triclinic Ti₅HfN₄ in P-1, neutral nitrogen vacancy (V_N) (next to 1 Hf and 5 Ti), supercell size: 30 atoms | DFT-HSE06 | density of states within about 0.4 eV of the Fermi energy 0.417 states/eV per atom
tetragonal Cu₅Pd₂Rh in I4/mmm, (100) facet, 9.5-Å-thick slab | MS-PBEl (remark: doubtful: it includes the strain energy of another functional's geometry) | γ_surf 1.71 J m-2
cubic GaCu₂Mn in Fm-3m, (110) facet, 4.1-Å-thick slab | DFT-PBEsol | magnetic moment per atom 1.05 μB per atom
rhombohedral LaCaPTe in R3m, (11-20) facet, 19.5-Å-thick slab | HSE12 | theoretical Eg^dir 1.524 eV
AlY₃Se₂, (001) surface slab, thickness ≈ 13 Å, indices referred to the ordered cell | DFT-r2SCAN | workfunction 2.69 eV
tetragonal Ni₅Ti₃ in P4/mmm, (110) facet, 4.3-Å-thick slab | DFT-HSE06 | workfunction 4.13 eV
Sc2CdSe4 in I41/amd, Ca substituting for Sc, 1 in 8 | DFT-HSE06 | energy of substitution 1.97 eV
ilmenite-type magnesium titanium trioxide, palladium replacing magnesium (Pd_Mg), substituted fraction x = 1/8 | DFT-PBEsol (remark: doubtful) | theoretical widest gap in the density of states around EF 0.897 eV; vs expt.: undoped MgTiO3 (R-3): band gap = 3.7 eV (298 K)